Q: What does HSE06 give for Ti2NiAl9 (space group P-1) (remark: doubtful: the cell and its end members may not have kept one structure)?
A: The ΔE$_{mix}$ vs. C2/m NiAl$_{3}$ and C2/m TiAl$_{3}$ is 104.0 meV atom⁻¹.

Task: estimate the PBEsol result for As2 P1 Sc6 Se3 (space group C2/m, no. 12) (uniaxially strained by -1.2% along [100]) (remark: without LO-TO splitting).
Answer: highest-frequency Γ mode without LO–TO splitting 327 cm^-1

Q: What does PET-MAD-S 1.6 (machine-learned potential) give for At1 Cl2 Li3 (space group Imm2, no. 44)?
A: The B$_{0}$ is 20 GPa.

Task: estimate the PBEsol result for Al1 As1 Se1 Zn1 (space group R3m, no. 160).
Answer: hole effective mass m$_{h}$* harmonically averaged over directions 0.233 m0, VRH shear modulus G 34.23 GPa, E$_{VRH}$ 88.01 GPa, second-order elastic constant C$_{11}$ 121.1 GPa and second-order elastic constant C$_{12}$ 45.46 GPa

Q: What does PET-OMAD-S (machine-learned potential) give for Pt1 Sn1 Zr1 (space group F$\bar{4}$3m, no. 216) (uniaxially strained by +1.5% along [001]) (remark: without LO-TO splitting)?
A: The highest-frequency Γ mode without LO–TO splitting is 188 cm^-1.

Task: estimate the HSE06 result for In2 S1 Se2 (space group Imm2, no. 44).
Answer: computed E$_{gap}$ 1.79 eV

Q: What does PBEsol give for Ruddlesden–Popper Sr$_{3}$Ti$_{2}$O$_{7}$ ((001)-plane biaxial strain: +0.8%) (remark: without LO-TO splitting)?
A: The highest-frequency Γ mode without LO–TO splitting is 691 cm^-1.

Task: estimate the PBEsol result for As1 Cs2 P1 Zn2 (space group C2/m, no. 12).
Answer: hole effective mass m$_{h}$* harmonically averaged over directions 0.142 m0, VRH shear modulus G 24.07 GPa, E$_{VRH}$ 58.96 GPa, maximum zone-centre phonon frequency ω$_{max}$ of the modelled cell 318.5 cm^-1, ΔE$_{mix}$ vs. P63/mmc CsZnP and P63/mmc CsZnAs 1.832 meV atom⁻¹ and Hill-averaged Poisson ratio 0.225

Q: What does HSE06 give for Br6 Ca1 Sn2 (space group R$\bar{3}$m, no. 166) (cell parameters taken from CaPb$_{2}$Br$_{6}$)?
A: The computed E$_{gap}$ is 2.74 eV.

Task: estimate the HSE06 result for Mo1 Ru1 Ta1 V1 (space group P4mm, no. 99) ((100)-plane biaxial strain: +1.5%) (remark: without LO-TO splitting).
Answer: highest-frequency Γ mode without LO–TO splitting 321 cm^-1

Q: What does r2SCAN give for Ag1 Ba2 Cu1 (space group R3m, no. 160) ((11$\bar{2}$0)-plane biaxial strain: -1%)?
A: The lattice strain Δd/d$_{0}$ of the (11$\bar{2}$0) planes is 0.657 %.

Q: What does PBEsol give for N1 Zr1 (space group P$\bar{6}$2m, no. 189) (remark: without LO-TO splitting)?
A: The highest-frequency Γ mode without LO–TO splitting is 677 cm^-1.

Q: What does PET-OMat-S (machine-learned potential) give for Hf1 Li2 Na2 O4 (space group C2/m, no. 12)?
A: The lowest q = 0 optical phonon frequency ν$_{opt}$ (minus sign if imaginary) is 130.3 cm^-1, the directionally averaged lattice thermal conductivity κ$_{L}$ at room temperature is 7.887 W/m·K and the average κ$_{L}$ at room temperature (isotopically pure) is 7.926 W/m·K.

Q: What does PBEsol+SOC give for Ag1 Al1 Cd2 O4 (space group I$\bar{4}$2m, no. 121)?
A: The near-Fermi-level density of states (DOS, window half-width ≈ 0.4 eV) is 0.223 states/eV per atom.

Q: What does PET-OMAD-S (machine-learned potential) give for Al1 In1 Se3 (space group R32, no. 155)?
A: The second-order elastic constant C$_{44}$ is 21.35 GPa, the Hill-averaged Poisson ratio is 0.336, the isotropic aggregate V$_{P}$ is 4.414 km s⁻¹, the transverse elastic wave velocity in the polycrystal is 2.196 km s⁻¹ and the elastic-constant Debye temperature T$_{D}$ is 258.5 K.

Task: estimate the HSE06 result for Al1 Ga1 N2 (space group R3m, no. 160) ((0001)-plane biaxial strain: +2%).
Answer: computed lowest direct band-gap energy E$_{dir}$ 3.799 eV

Q: What does HSE06+D3(BJ) give for Ga2 In2 S3 Se1 (space group Cm, no. 8)?
A: The computed lowest direct band-gap energy E$_{dir}$ is 1.825 eV, the hole effective mass m$_{h}$* harmonically averaged over directions is 0.353 m0, the VRH shear modulus G is 21.32 GPa, the E$_{VRH}$ is 53.57 GPa and the Hill-averaged Poisson ratio is 0.256.

Task: estimate the PET-MAD-S 1.6 (machine-learned potential) result for Ti4Si3Ge (space group Cmmm) (remark: without LO-TO splitting).
Answer: highest-frequency Γ mode without LO–TO splitting 393 cm^-1

Task: estimate the r2SCAN result for Al1 As1 Ga3 Sb3 (space group Pmm2, no. 25) ((100) plane strained biaxially by +2.4%, remaining dimensions unchanged) (remark: without LO-TO splitting).
Answer: highest-frequency Γ mode without LO–TO splitting 317 cm^-1

Q: What does GLLB-SC give for Cd1 Mg3 S2 Te2 (space group Pm, no. 6) ((001)-plane biaxial strain: -0.75%)?
A: The computed lowest direct band-gap energy E$_{dir}$ is 2.115 eV.

Task: estimate the HSE06 result for Al1 O4 Sb1 (space group Cmcm, no. 63) (cell parameters taken from AlAsO$_{4}$).
Answer: computed lowest direct band-gap energy E$_{dir}$ 3.395 eV

Task: estimate the r2SCAN result for As1 Cl2 I1 Zn3 (space group Pm, no. 6) (remark: without LO-TO splitting).
Answer: highest-frequency Γ mode without LO–TO splitting 290 cm^-1

Task: estimate the MACE-MPA-0 (machine-learned potential) result for Fe3 N1 Pt1 (space group Pm$\bar{3}$m, no. 221).
Answer: mean atomic volume 11.3 A^3/atom

Q: What does PET-OMAD-S (machine-learned potential) give for Pb3 S1 Se3 Zn1 (space group Amm2, no. 38)?
A: The B$_{0}$ is 38 GPa.